## reduced-density amorphous InGaZnO4 (ρ = 4.75 g cm⁻³), O atom (bonded to 1 In, 1 Ga and 1 Zn; to 2 In, 1 Ga and 1 Zn without the defect; 3.82 Å from the defect) at an O vacancy (charge +2; the missing O was bonded to 3 In and 1 Ga; nearest metals In at 2.0 Å, Ga at 2.2 Å, In at 2.4 Å, In at 2.8 Å and Zn at 3.5 Å)
HSE06 on r2SCAN geometries results
remark: such values missed their lab check; a learned potential made the glass
nuclear quadrupole coupling constant C_Q of ¹⁷O: 4.82 MHz